First-principles data

β polymorph of Ga2O3 (C2/m) with 9.5×10²⁰ molybdenum atoms per cm³ in place of 2.5% of its gallium atoms, r2SCAN cell dimensions of the dopant-free crystal, periodic neutral dopants on 6-coordinate sites with O ligands, spin-orbit effects excluded
functional: LAK on r²SCAN geometries
remark: not checked against measurements
calculated mean energy of the lowest majority-spin Mo d level in the gap (above the valence band edge): 2.21 eV
calculated bottom of the lowest majority-spin Mo d level in the gap (above the valence band edge): 2.20 eV
calculated top of the lowest majority-spin Mo d level in the gap (above the valence band edge): 2.22 eV
filling of the lowest majority-spin Mo d level in the gap: 100 %
share on Mo of the lowest majority-spin Mo d level in the gap: 82 %